PBEsol ΔSCF on r2SCAN+rVV10 geometries predicts that a Ge atom (in Cl2Ge; bonded to 2 Cl, and to 2 O of the surface) of the adsorbed product of the step O-H* + O-GeCl3* → (O)2GeCl2* + HCl (earlier: GeCl4 binds at O-H and loses Cl as HCl) on a-SiO$_{2}$ (4.1 OH/nm²) (at a coverage of 0.69/nm²) (remark: its lab check passed, but had no case like this; one small patch, and a learned potential made the glass; the surface is metastable, as it has a lower form; a 3p hole stands in for the 3d one; the product may have lower forms) has a Ge 3d5/2 binding energy (referenced to the vacuum level of the adsorbate-free surface, calibrated to one measured line) of 38.40 eV.
transition-state theory on PBEsol with r2SCAN+rVV10's prefactor predicts that a single Fe atom adsorbed at the B step edge (triangular microfacet) of Ag(111) (remark: the same calculation in r2SCAN+rVV10 missed its lab check on barriers; the prefactor is assumed, and may be tenfold off; only a scale, as the barrier is under 3 kT) has an interlayer mass-transport rate per path, exchange mechanism, downward, at 100 °C of 1.6e+11 s⁻¹, an interlayer mass-transport rate per path, exchange mechanism, downward, at 250 °C of 3.4e+11 s⁻¹ and an interlayer mass-transport rate per path, exchange mechanism, downward, at 400 °C of 5.1e+11 s⁻¹.
B3LYP-D4/C-PCM gives the intermediate in the aqueous cleavage of the Si-O bond of Si(OSiH3)3-OH (a cluster model of SiO2) by water (helped by H2SO4) (3 further explicit waters, etchant at 1 mol/L, its parts already together, associative path; at this point: adduct) a Si-O bond distance (bond to the leaving group) of 1.913 Å.
r2SCAN+rVV10 predicts that the reaction AlMe2(OiPr) → AlMe(OiPr)* + Me* (dissociative adsorption) on clean m-HfO$_{2}$($\bar{1}$11) (computational cell spanning 1.31 nm^2) (remark: so low a frequency is only rough) has a lower bound on the imaginary barrier frequency ω‡ of 173 cm-1.
r2SCAN on HSE06 geometries gives a N–vacancy defect pair (N$_{O}$–V$_{Y}$) in cubic Y$_{2}$O$_{3}$ in Ia$\bar{3}$, #206 (charge -1, spin 1/2, on the Y site with 6 O at a mean 2.28 Å, about C1 symmetry, nucleus: Y with 5 O at 2.14 to 2.29 Å, 3.48 Å from the atom with the most spin) (remark: this charge is never the stable one) a Voronoi spin population of the atom of 0.005 electrons.
LAK on r2SCAN geometries predicts that an In atom (bonded to 6 O; 3.99 Å from the defect) at an O vacancy holding one H (charge -1; as H on metal; the missing O was bonded to 2 In, 1 Ga and 1 Zn; nearest metals Zn at 1.8 Å, Ga at 2.0 Å, In at 2.2 Å, In at 2.6 Å and In at 3.3 Å) in amorphous In-Ga-Zn-O (In:Ga:Zn = 3:2:1) (remark: such values missed their lab check, which had only other elements; a learned potential made the glass; it may ionize in a larger cell; metals trap two of the electrons, and in HSE06 such forms are almost never as stable as charge +1; includes a lasting rearrangement of the glass) has a ¹¹⁵In nuclear quadrupole coupling constant (C_Q) of 125 MHz.
DFT-HSE06 gives a Si atom (bonded to 4 Si at 2.34 to 2.43 Å; 2.3 Å from the defect's centre; 2.0 Å into the Si from the interface) at a Si vacancy (charge -1; spin moment 1 μB; 3.4 Å into the Si from the interface) in a stack of coherent epitaxial Si$_{0.5}$Ge$_{0.5}$ film on Si(001) (remark: one small model of the interface; atoms move off their sites) a ground-state intrinsic atomic orbital charge q$_{IAO}$ of Si of -0.01 e.
HSE06 ΔSCF gives a Ga atom (bonded to 1 H at 1.65 Å and 3 N at 1.93 to 1.95 Å; bonded to the added H; 0.9 Å into the GaN from the interface at the Ga face (0001) of GaN) at an O vacancy with added H (charge +1; 0.7 Å into the amorphous Al2O3 from the interface at the Ga face (0001) of GaN) in a stack of Al2O3 on GaN(0001) (remark: atoms' shifts narrowly missed their lab check; one small model of the interface; the glass has partly ordered) a Ga 2p XPS peak shift towards higher binding energy from the mean peak position inside defect-free GaN of 0.47 eV.
r2SCAN with half a core hole predicts that an O atom (neighbours Ga at 1.84 Å (which has 4 O), Ga at 1.87 Å (5 O), In at 2.19 Å (5 O)) in amorphous In-Ga-Zn-O (In:Ga:Zn = 1:4:1) (quenched structure 4, no defects, broadening of 1 eV, energy axis shifted so the ZnO peak matches experiment) (remark: such values missed their lab check; a learned potential made the glass) has a photon energy at which the O K-edge absorption cross section first reaches 0.25 Mb of 532.25 eV, an O K-edge XAS intensity-weighted average energy (IWAE, 528–548 eV) of 539.34 eV, a photon energy of the 1st of 4 absorption maxima at the oxygen K edge of 534.9 eV, an E$_{peak}$ (O K-edge XAS, 2nd of 4 peaks) of 537.8 eV, an O K-edge photoabsorption peak location (no. 3 of 4) of 541.2 eV and a location of the 4th of 4 maxima in the O K-edge absorption cross-section of 545.9 eV.
DFT-r2SCAN gives Cr at the coincidence interface of Rh(111) with Ti-terminated TiN(111) (one solute atom per 1.00 nm², matched at 16:13 surface cells, rotated by 13.9°, TiN strained by -0.4% and -0.4%) (remark: not checked against measurements; an idealized interface, with no sites tried inside the TiN; the conductor would break within itself first) a free-surface segregation energy, solute on the TiN fracture surface, referenced to a substitutional site in bulk rhodium (negative if bound) of 1.26 eV.
DD-PBE0 on HSE06 geometries gives Hf on Al's site next to a vacancy of Al in theta-Al2O3 in C2/m (charge +1, spin 3/2, on the Al site with 4 O at a mean 1.77 Å and the Al site with 4 O at a mean 1.77 Å, about Cs symmetry, nucleus: Al with 6 O at 1.87 to 2.00 Å, 1.89 Å from the atom with the most spin, mean of 2 alike) (remark: the ground state is unsure; the isotropic part lacks core polarization) a ²⁷Al isotropic hyperfine coupling constant of -7.53 MHz and a ²⁷Al anisotropic hyperfine constant b (A∥ = a + 2b) of 0.38 MHz.
HSE06 on r2SCAN geometries gives an excess Ge atom in non-crystalline Zr$_{2}$Al$_{2}$O$_{7}$ (charge state +4, E$_{F}$ at midgap, averaged over the lowest-energy site of each cell) (remark: not checked against measurements; a learned potential made the glass) an E$_{sol}$ (ref. free Ge atom) of -3.33 eV.
LAK on r2SCAN geometries gives an O atom (neighbours Ga at 1.86 Å (which has 4 O), Zn at 1.97 Å (4 O), In at 2.19 Å (5 O), In at 2.35 Å (6 O); 3.06 Å from the defect) at an O vacancy with one H 2.4 Å away (charge 0; as H on metal; the missing O was bonded to 2 In, 1 Ga and 1 Zn; the metals nearest to the vacant site are In at 2.0 Å, In at 2.0 Å, In at 2.6 Å, In at 3.3 Å and Ga at 3.5 Å) in amorphous In-Ga-Zn-O (In:Ga:Zn = 5:1:3) (remark: not checked against measurements; a learned potential made the glass; the structure isn't a minimum in HSE06; it may ionize in a larger cell; this form is never the stable one in HSE06) an oxygen-17 isotropic hyperfine coupling (HFC) of -42.5 MHz, an oxygen-17 principal hyperfine parameter A of smallest magnitude of -34.8 MHz, a principal ¹⁷O HFCC (middle in magnitude) of -35.0 MHz and a largest-magnitude principal component of the oxygen-17 hyperfine interaction of -57.7 MHz.
RPBE//rev-vdW-DF2 predicts that RuCl3 on Al/Ru-terminated RuAl(110) (remark: the same calculation in rev-vdW-DF2 missed its lab check; some starts fell apart, so it may be short-lived) has an adsorption energy ΔE$_{ads}$ (exothermic negative) of -3.15 eV and a formation energy E$_{f}$ with respect to solid ruthenium and gaseous HCl and H$_{2}$ of -0.95 eV.
r2SCAN ΔSCF predicts that a Ga atom (neighbours O at 1.81, 1.84, 1.85 and 1.85 Å; nearest metal In at 3.07 Å; 2.44 Å from the defect) at interstitial H (charge +1; as a hydroxyl; nearest metals Ga at 2.4 Å, In at 2.8 Å, Ga at 2.8 Å, In at 3.0 Å and Ga at 3.1 Å) in amorphous indium-gallium oxide (1:2 In:Ga) (remark: not checked against measurements; a learned potential made the glass; without the cell's charged background, about 0.2 eV higher per unit of positive charge) has a ΔBE(Ga 2p) relative to the Ga mean in the defect-free film of 0.12 eV.
binary-encounter-Bethe (BEB) theory on G0W0 levels//ωB97X-D3(BJ) gives gaseous CoF2 (name: cobalt difluoride) (remark: not checked against measurements) an electron collisional ionisation rate coefficient in a Maxwellian plasma with kT_e = 2 eV of 3.5e-17 m³/s, an electron collisional ionisation rate coefficient in a Maxwellian plasma with kT_e = 3 eV of 4.5e-16 m³/s, an electron collisional ionisation rate coefficient in a Maxwellian plasma with kT_e = 5 eV of 4.2e-15 m³/s and an electron collisional ionisation rate coefficient in a Maxwellian plasma with kT_e = 10 eV of 2.8e-14 m³/s.
DFT-HSE06 gives an Al–Si defect pair (Al$_{Si}$–Si$_{N}$) in beta-Si$_{3}$N$_{4}$ (charge +1, spin 1/2, on the N site with 3 Si at a mean 1.73 Å, about C1 symmetry, nucleus: N with 2 Si at 1.68 to 1.71 Å and 1 Al at 1.79 Å, 2.67 Å from the atom with the most spin) (remark: this charge is never the stable one) an isotropic part of the nitrogen-14 hyperfine tensor of 26.3 MHz, a nitrogen-14 anisotropic hyperfine parameter (A∥ − a)/2 of 5.14 MHz, a Voronoi spin population of the atom of 0.099 electrons, a N$_{s}$↑ − N$_{s}$↓ in the atom's PAW sphere of 0.010 electrons and a p-orbital spin population in the atom's PAW sphere of 0.065 electrons.
CCSD(T)//ωB97X-D3(BJ) gives the gas-phase dissociation MoCpMe2 → MoCpMe + CH3 (remark: not checked against measurements; a ground state's spin is unsure) a dissociation energy at 0 K of 2.29 eV.
DFT-r2SCAN gives InAs in F$\bar{4}$3m, #216 (fully relaxed (001)[110] shear deformation) a length of the most stretched In–As bond at 17.5% shear strain of 2.744 Å, a length of the most stretched In–As bond at 21% shear strain of 2.769 Å, a length of the most stretched In–As bond at 24.5% shear strain of 2.797 Å, a length of the most stretched In–As bond at 28% shear strain of 2.831 Å, a length of the most stretched In–As bond at 31.5% shear strain of 2.872 Å and a length of the most stretched In–As bond at 35% shear strain of 2.917 Å.
ωB97M-V/C-PCM//B3LYP-D4 predicts that the wet-etch step hydrolysing the Si-H bond of SiH$_{2}$(GeH$_{3}$)-H (SiGe cluster model) with acid H$_{3}$O⁺ in water (3 additional explicit water molecules, 1 M etchant, direct pathway without adduct formation) (remark: this method missed its lab check; the change with temperature is unreliable; probably too high, as the hydronium must stay beside the bond) has a log10 of the per-bond transition state theory rate in s⁻¹ at 80 °C in 1 M etchant of -8.0 and a log10 of the per-bond transition state theory rate in s⁻¹ at 160 °C in 1 M etchant of -5.8.
PBEsol on r2SCAN geometries predicts that one impact of a neutral 25 eV Ar atom on Mo(110) covered by a half-monolayer O adlayer in threefold hollows, (2×1) periodicity (normal incidence, aimed at a point 0.1 Å from the middle of the widest gap between the top atoms, trajectory passing 1.57 Å from a Mo atom 0.1 Å below the top and 1.60 Å from a Mo atom 0.1 Å below the top, slab at 0 K, at peak force on the projectile) (remark: not checked against measurements; one trajectory, not a mean) has an E$_{pot}$ − E$_{pot}$(slab at rest, projectile at ∞) of 12.90 eV.
r2SCAN on r2SCAN+rVV10 geometries gives a Cl atom (bonded to Ir of the surface; one of 3 alike) of reacted SnCl4 (split into ClSn (on Ir) and 3 × Cl (on Ir)) on Ir(111)-(2×2) with 0.25 ML of O in fcc sites (at a coverage of 0.98/nm²) (remark: other products may be lower) an initial-state Bader charge of Cl (no core hole) of -0.44 e, a q$_{Bader}$(Cl) with the core hole (hole charge included) of 0.03 e and a Bader electrons gained by the adsorbate upon core-hole creation (overestimates the charge transfer) of 0.68.
optB88-vdW//rev-vdW-DF2 gives H loss from adsorbed Mo(NH$_{3}$)(PF$_{3}$)$_{3}$ to give Mo(NH$_{2}$)(PF$_{3}$)$_{3}$* and H* on β-Mo$_{2}$N(001) with Mo/N termination (remark: this method puts whole depositions too far uphill) a reaction energy E$_{rxn}$, non-interacting separate adsorbates of -1.23 eV.
ωB97M-V//r2SCAN+rVV10 gives SiHCl$_{3}$/Si$_{0.5}$Ge$_{0.5}$(100) with OH bonded to the dimer Si and H bonded to the dimer Ge, alternating from side to side along the row (coverage 0.82 per nm², reacted: split into SiOHCl3 (with OH from the surface, unbound) and H (on Si), 1 Si-H bond opened) (remark: not checked against measurements; one random arrangement of the alloy; other products may be lower) an adsorption energy with surface reaction, referenced to the gas-phase molecule (exothermic negative) of -1.05 eV.
r2SCAN on HSE06 geometries predicts that C on O's site next to Mg on Zr's site in monoclinic ZrO2 in P21/c (charge 0, spin 1, on the O site with 3 Zr at a mean 2.09 Å, about C1 symmetry, nucleus: Mg with 6 O at 2.00 to 2.34 Å and 1 C at 2.40 Å, part of the defect, 2.4 Å from the atom with the most spin) (remark: the isotropic part lacks core polarization) has an isotropic HFCC of magnesium-25 of 1.01 MHz and an axial component b of the ²⁵Mg hyperfine tensor (A$_{∥}$ = A$_{iso}$ + 2b) of -0.27 MHz.
PBEsol on r2SCAN geometries predicts that vanadium diffusing by the vacancy mechanism in AlTi$_{2}$N in P6$_{3}$/mmc, #194 (substitutional on the Al site, paired with V_Al) (remark: the same calculation in r2SCAN missed its lab check; an upper bound) has an activation energy of diffusion at a fixed vacancy concentration of 0.93 eV.
DFT-r2SCAN gives a Zn atom (bonded to 4 O; 2.46 Å from the defect) at an O vacancy (charge 0; the missing O was bonded to 1 In and 3 Zn; nearest metals Zn at 1.5 Å, Zn at 1.5 Å, In at 2.1 Å, Zn at 2.5 Å and Zn at 3.0 Å) in amorphous indium-zinc oxide (1:3 In:Zn) (remark: not checked against measurements; a learned potential made the glass; it may ionize in a larger cell; with the core hole its sign may differ) an initial-state Zn 1s binding energy relative to the average for zinc in the defect-free film of 0.18 eV and a ΔE$_{B}$(Zn 1s, initial state) with respect to the same site in the defect-free cell of 0.38 eV.
DD-r2SCAN gives a substitutional Si impurity at the La site in hexagonal La$_{2}$O$_{3}$ (total magnetization (μB): 1 for q = 0, 0 for q = -1, metastable minimum for q = 0) (remark: one charge is never the lowest (negative U); such values missed their lab check) a photon energy of vertical emission on electron capture at charge 0, if radiative of 0.46 eV and a vertical optical transition energy for electron ionization at q = -1 of 3.23 eV.
DD-PBE0 on HSE06 geometries predicts that a Mo interstitial in wurtzite GaN in P6$_{3}$mc, #186 (charge +2, spin 1, about Cs symmetry, nucleus: Mo with 6 N at 2.08 to 2.43 Å and 5 Ga at 2.31 to 2.69 Å, part of the defect and with the most spin) has a Voronoi spin population of the atom of 1.445 electrons.
DFT-r2SCAN gives an O atom (bonded to 4 In; 3.26 Å from the defect) at an O vacancy (charge +2; the missing O was bonded to 3 In; nearest metals In at 2.3 Å, In at 2.3 Å, In at 2.6 Å, In at 3.0 Å and In at 3.5 Å) in amorphous In2O3 (remark: such values missed their lab check; a learned potential made the glass; includes a lasting rearrangement of the glass) a ¹⁷O QCC (C_Q) of 2.95 MHz and a quadrupolar asymmetry of 0.42.
DFT-r2SCAN predicts that Sc at the coincidence interface of Mo(001) with TiN(001) (one solute atom per 0.79 nm², matched at 8:9 surface cells, rotated by 45°, TiN strained by -0.7% and -0.7%) (remark: not checked against measurements; an idealized interface, with no sites tried inside the TiN) has a ΔE$_{seg}$^s, bulk Mo substitutional site → Mo fracture surface (negative if segregation is favored) of -1.78 eV.
r2SCAN+rVV10//rev-vdW-DF2 predicts that the reaction Al(N(CH3)2)(iPr-amd)* → Al(iPr-amd)* + N(CH3)2* on Al-terminated Ni2Al3(10-11) (iPr-amd: N,N'-diisopropylacetamidinate) (remark: the same calculation in rev-vdW-DF2 missed its lab check) has an E$_{TS}$ − E$_{IS}$, with the adsorbed reactant as initial state of 0.85 eV.